Computed values

magnesium orthogermanate (Mg$_2$GeO$_4$) [R$\bar{3}$], neutral Mg vacancy (VMg) (site 1 of 2), 42-atom supercell | r²SCAN | average nearest-neighbor outward relaxation at the defect site: 0.162 Å | largest displacement magnitude among host-lattice atoms: 0.354 Å
SnSi$_4$C$_3$Ge$_2$ [P3m1], neutral Si-on-Ge antisite (SiGe) (site 2 of 2), 30-atom supercell | rev-vdW-DF2 | density of states within about 0.4 eV of the Fermi energy: 0.142 states/eV per atom
oP10-chromium tetraboride (001), 4.2 Å thick layer | HSE06 | calculated electronic band gap: 0.00 eV
La$_2$Ru$_2$Ga$_2$C, (100)-oriented film, ≈13-Å-thick layer with the outermost Ga substituted by Si, indices in the ordered crystal's lattice basis | PBEsol | work function: 3.82 eV
CuGeAsS (11$\bar{2}$0) [R3m], 3.8 Å thick layer | PBEsol | surface energy per unit area: 0.51 J/m^2
ordered Zr$_{0.2}$Ti$_{0.8}$ (100) [I4/m], 13.1 Å thick layer | EAM (force field) | surface energy per unit area: 1.59 J/m^2
Hf$_2$TaS$_5$Te [Cm], ultrathin sheet, layer count 2 | HSEsol (remark: doubtful) | work function: 4.90 eV
Ti2Nb3N5 [C2/m], (001) surface, 14.5 Å film | r²SCAN | surface energy per unit area: 1.94 J/m^2
TiGeO$_4$ [Cmmm], neutral Ti-on-Ge antisite (TiGe), 24-atom supercell | r²SCAN | average nearest-neighbor outward relaxation at the defect site: 0.047 Å | largest displacement magnitude among host-lattice atoms: 0.063 Å
Y$_4$AlSe$_2$ [P2$_1$/m] | HSE12 | density of states within about 0.4 eV of the Fermi energy: 0.500 states/eV per atom
Rh2AgSn2, (100) film, about 11 Å thick (on the ordered crystal's own axes) | HSE06 | calculated electronic band gap: 0.00 eV
HfZrS$_2$Se$_2$ [P2/m], neutral Hf self-interstitial (Hf$_{\mathrm{i}}$), supercell size: 24 atoms, reference: pure elements | HSE06+D3(BJ) (remark: doubtful: it includes the strain energy of another functional's geometry) | formation enthalpy: -1.43 eV
AgAu$_3$Hg$_4$Se$_3$S [P1] | HSE06 | calculated electronic band gap: 0.95 eV
Na$_2$ZrSe$_3$ (010) [C2/m], 12.0 Å thick layer | HSE06 | E$_{vac}$ − E$_{CBM}$: 4.44 eV
Sr$_2$HfS$_4$ [Pbam], Te replacing S (TeS) (next to 2 Hf), 1/16 substitution | AM05 | calculated width of the largest electronic gap close to E$_F$: 1.306 eV | calculated energy of the lowest unoccupied state relative to the highest occupied state: 1.306 eV
CdSnS$_2$ [P6$_3$mc] | PET-MAD-S 1.6 (machine-learned potential) | lowest zone-centre optic mode frequency (negative when imaginary): 19.85 cm^-1
K2Mo3As3 [P-6m2], neutral As-on-Mo antisite (site 1 of 2), 32-atom cell, from the pure elements | HSE06 (remark: doubtful: it includes the strain energy of another functional's geometry) | formation enthalpy: 1.27 eV
LuSb2O4Cl [No. 123], neutral chlorine-site vacancy, 32-atom cell | HSE06 | calculated width of the largest electronic gap close to E$_F$: 1.586 eV | calculated energy of the lowest unoccupied state relative to the highest occupied state: 0.000 eV
wolframite-type GaTaO4 [P2/c], Re substituting for Ta, 1 in 4 | HSE06 | unit-cell parameter a: 4.575 Å | lattice parameter b: 5.549 Å | c: 4.986 Å | mean distance between the dopant and its 6 nearest neighbours: 1.964 Å | atomic volume change ΔΩ/Ω$_0$: -0.411 %
ordered In$_{0.25}$Ga$_{0.75}$As [Pmm2] | r²SCAN | unit-cell parameter a: 4.080 Å | lattice parameter b: 8.180 Å | c: 5.774 Å
Pt$_2$Cu, (0001)-oriented film, thickness ≈ 13 Å, Au substituted for the outermost Pt | HSE12 | density of states within about 0.2 eV of the Fermi energy: 0.283 states/eV per atom
YSc$_2$AlInN$_5$ [C2/m] | SevenNet-0 (machine-learned potential) | aggregate shear-wave velocity V$_S$: 4.107 km/s | Debye temperature from elastic constants: 597.3 K
InAlTe$_3$ (001) [P2$_1$/c], 11.1 Å thick layer | HSE06 | calculated electronic band gap: 1.61 eV
Sc$_3$Zn$_2$Ga [P4/mmm] | BEEF-vdW | density of states within about 0.4 eV of the Fermi energy: 0.755 states/eV per atom